## thermal ALD of Cu on Cu(111) from [Cu(N,N'-diisopropylacetamidinate)]2, then N₂O, doses: 10 Pa for 2 s then 100 Pa for 10 s, with 5 s purges, iPr-amd: N,N'-diisopropylacetamidinate
a mean-field microkinetic model on optB88-vdW//rev-vdW-DF2 (worse than guessing on published processes) results
remark: this model missed its lab check; the precursor already loosens a ligand as it lands; the model has no sink for the precursor's carbon, so any that stays limits growth; saturation is unsure, as dense layers rebuild the surface; unlimited, CVD-like growth from an endless supply of gas, with solid C favoured
net Cu loading per cycle at T = 400 °C: 35000 atoms/nm²